Calculated properties

compound  space group  theory  result
La2PtCuSn4  Amm2  r²SCAN  colour CIELAB (L*) 77; colour CIELAB (a*) 3; colour CIELAB (b*) 1; colour CIELAB (C*) 3
Ca2CuZn2As3  P63/mmc, hexagonal  r²SCAN  formation energy -0.86 eV per atom